Crystal	Space group	System	Theory	Result
Ba3Ca	P-6m2	-	PBEsol	density of states within about 0.2 eV of the Fermi level 1.484 states/eV per atom; mean Fermi velocity 1.967 10⁵ m/s
Al₂Zn₉Sc₃	C2/m, No. 12	Zr_Sc defect (12-fold site), substituted fraction x = 1/6	HSE06	substitution energy 0.33 eV